Computed values

single-layer NbOI₂-type NbOClI with Cl up and I down, relaxed from a polar start
functional: r2SCAN
remark: not checked against measurements
Z_eff per metal atom over its polar displacement: 9.6 e